DFT results

hydroxyl-terminated monoclinic HfO2 (-111) (terminal OH: 2.3 nm⁻², bridging OH: 2.3 nm⁻², H2O: 2.3 nm⁻²), surface Hf atom (bonded to 6 O, and to C of the adsorbate; 2.0 Å below the adsorbate-free surface's top heavy atom) beside intact adsorbed hexafluoroacetylacetone (enol), coverage 0.76 per nm² | PBEsol ΔSCF on r2SCAN+rVV10 geometries (remark: its lab check passed, but had no case like this; at best metastable, as a reacted form is lower; a bond of the surface opens; less sure for a transition metal in a compound) | Hf 4f7/2 BE shift from the substrate signal: 0.09 eV
clean NiSi(010) surface (indexed in Pnma with b as the shortest axis), Hf atom (bonded to 4 I, and to 3 Si and 4 Ni of the surface) of intact adsorbed HfI4, coverage 0.89 per nm² | RPBE ΔSCF on r2SCAN+rVV10 geometries (remark: not checked against measurements; the thin slab distorts; the surface is metastable, as it has a lower form; partly dissociated, with a bond stretched by over 18%; at best metastable, as a reacted form is lower; less sure for a transition metal in a compound) | shift in Hf 4f7/2 core ionisation energy (binding energy plus adsorbate-free surface work function) relative to hafnium attached to 4 I in HfI4 gas: -3.06 eV
amorphous SiO2 with 4.1 F atoms/nm², Hf atom (bonded to 11 C and O, and to F of the surface) of intact adsorbed Hf(MeCp)2Me(OMe), coverage 0.69 per nm² | r2SCAN ΔSCF on r2SCAN+rVV10 geometries (remark: not checked against measurements; one small patch, and a learned potential made the glass; the surface is metastable, as it has a lower form; partly dissociated, with a bond stretched by over 18%; less sure for a transition metal in a compound) | core-level Hf 4f7/2 binding-energy shift (relative to Hf bonded to O and 11 C in gaseous Hf(MeCp)2Me(OMe)): 0.99 eV | initial-state part of the Hf 4f7/2 shift (relative to Hf bonded to O and 11 C in gaseous Hf(MeCp)2Me(OMe)): 1.62 eV | final-state (screening) part of the Hf 4f7/2 shift (relative to Hf bonded to O and 11 C in gaseous Hf(MeCp)2Me(OMe)): -0.63 eV
hydroxylated α-Al2O3(0001), with 15.3 bridging OH per nm², Hf atom (in a molecule with no bond to the surface; bonded to 4 N) of intact adsorbed Hf(NEtMe)4, coverage 0.73 per nm² | HSE06 ΔSCF on r2SCAN+rVV10 geometries (remark: not checked against measurements; less sure for a transition metal in a compound) | Hf 4f7/2 binding energy shift relative to Hf bonded to 4 N in gas-phase Hf(NEtMe)4: -0.30 eV
clean (0001) surface of ruthenium, Hf atom (bonded to 4 O, and to Ru of the surface) of intact adsorbed Hf(OiPr)4, coverage 0.63 per nm² | RPBE ΔSCF on r2SCAN+rVV10 geometries (remark: not checked against measurements; less sure for a transition metal in a compound) | core-level Hf 4f7/2 binding-energy shift (relative to Hf bonded to 4 O in gaseous Hf(OiPr)4, after adding the adsorbate-free surface's work function): -1.03 eV
Ge(100)-(2×1), with one OH and one H on each dimer, and every OH on the same side of the row, Hf atom (in Cl3Hf; bonded to 3 Cl, and to 2 O of the surface) of reacted HfCl4 (split into Cl3HHfO (with OH from the slab, on O) and Cl (on Ge)), coverage 0.78 per nm² | HSE06 ΔSCF on r2SCAN+rVV10 geometries (remark: not checked against measurements; other products may be lower; less sure, as electrons probably drifted into a level that the hole pulls down; less sure for a transition metal in a compound) | Hf 4f7/2 binding energy shift relative to Hf bonded to 4 Cl in gas-phase HfCl4: -2.50 eV